| compound | space group | case | functional | calculated band gap [eV] | experimental value |
|---|---|---|---|---|---|
| Mg2Zn2Si4P3N5 | P1, triclinic | +1% uniaxial strain along [100] | PBE+D4 | 1.90 | - |
| Ta3VS10 | Pm, monoclinic | - | HSEsol | 1.34 | - |
| wurtzite-stannite Cu2ZnGeS4 | - | on the lattice of Cu2ZnSnS4 | DFT-PBEsol | 0.30 | unstrained Cu2ZnGeS4 (wurtz-stannite, Pmn21): band gap = 2.25 eV (direct) |
| ordered Sc0.5In0.5N | Cmmm, orthorhombic | - | LDA (VWN) | 1.17 | - |